HSE06 with spin–orbit coupling predicts that As2SeS2 (R-3m) has a undoped Seebeck coefficient with scattering by density of states (600 K) of -863 μV/K and a undoped Seebeck coefficient with scattering by density of states (900 K) of -552 μV/K.
r2SCAN with spin–orbit coupling predicts that calcium aluminum arsenide (Ca3Al2As4) (C2/c) has a undoped Seebeck coefficient with scattering by density of states (900 K) of 706 μV/K.
r2SCAN with spin–orbit coupling predicts that YBaSe2F (P4/mmm) has a undoped Seebeck coefficient with scattering by density of states (900 K) of -633 μV/K.
r2SCAN with spin–orbit coupling predicts that sodium gold arsenide (Na2AuAs) (Cmcm) (remark: The undoped crystal's own electrons and holes change the coefficient by 10 μV/K or more up to 10¹⁹ per cm³ at 600 K and up to 10¹⁹ at 900 K, and the second set's often at heavier doping and lower temperature too. Those values, of which some even have their sign reversed, hang on the gap, and on giving electrons and holes the same relaxation time. r2SCAN usually makes a gap too narrow. HSE06 gives these bands a gap of 0.69 eV) has a undoped Seebeck coefficient with scattering by density of states (300 K) of -675 μV/K, a undoped Seebeck coefficient with scattering by density of states (600 K) of -363 μV/K and a undoped Seebeck coefficient with scattering by density of states (900 K) of -260 μV/K.
r2SCAN with spin–orbit coupling predicts that silver cadmium oxide (Ag2CdO4) (I41/a) (remark: The undoped crystal's own electrons and holes change the coefficient by 10 μV/K or more up to 10¹⁹ per cm³ at 900 K, and the second set's often at heavier doping and lower temperature too. Those values, of which some even have their sign reversed, hang on the gap, and on giving electrons and holes the same relaxation time. r2SCAN usually makes a gap too narrow. HSE06 gives these bands a gap of 2.15 eV; The holes are so heavy that they may hop rather than move in bands, which the calculation assumes) has a undoped Seebeck coefficient with scattering by density of states (600 K) of -916 μV/K and a undoped Seebeck coefficient with scattering by density of states (900 K) of -615 μV/K.
HSE06 with spin–orbit coupling gives NbCu3Te3S (R3m) a undoped Seebeck coefficient with scattering by density of states (900 K) of 751 μV/K.
r2SCAN with spin–orbit coupling gives the Ti-Ru-Ir-Ga compound TiRuIrGa (F-43m) (remark: The undoped crystal's own electrons and holes change the coefficient by 10 μV/K or more up to 10¹⁹ per cm³ at 300 K, up to 10²⁰ at 600 K and up to 10²⁰ at 900 K, and the second set's often at heavier doping and lower temperature too. Those values hang on the gap, and on giving electrons and holes the same relaxation time. HSE06 gives these bands a gap of 0.52 eV) a undoped Seebeck coefficient with scattering by density of states (300 K) of 133 μV/K, a undoped Seebeck coefficient with scattering by density of states (600 K) of 112 μV/K and a undoped Seebeck coefficient with scattering by density of states (900 K) of 99 μV/K.
r2SCAN with spin–orbit coupling gives ZnInAlTe3Se (P1) a undoped Seebeck coefficient with scattering by density of states (900 K) of -169 μV/K.
HSE06 with spin–orbit coupling predicts that CdAg2SiO4 (I-4) has a undoped Seebeck coefficient with scattering by density of states (600 K) of -1012 μV/K and a undoped Seebeck coefficient with scattering by density of states (900 K) of -704 μV/K.
r2SCAN with spin–orbit coupling predicts that magnesium zinc nitride (MgZn2N2) (P-3m1) (remark: The undoped crystal's own electrons and holes change the coefficient by 10 μV/K or more up to 10¹⁸ per cm³ at 600 K and up to 10¹⁹ at 900 K, and the second set's often at heavier doping and lower temperature too. Those values, of which some even have their sign reversed, hang on the gap, and on giving electrons and holes the same relaxation time. r2SCAN usually makes a gap too narrow. HSE06 gives these bands a gap of 1.45 eV) has a undoped Seebeck coefficient with scattering by density of states (600 K) of -536 μV/K and a undoped Seebeck coefficient with scattering by density of states (900 K) of -344 μV/K.
HSE06 with spin–orbit coupling predicts that Hg3BeTe4 (P-43m) has a undoped Seebeck coefficient with scattering by density of states (600 K) of -496 μV/K and a undoped Seebeck coefficient with scattering by density of states (900 K) of -322 μV/K.
r2SCAN with spin–orbit coupling predicts that barium calcium titanium hydride (BaCa2Ti2H14) (I4/mmm) has a undoped Seebeck coefficient with scattering by density of states (900 K) of -210 μV/K.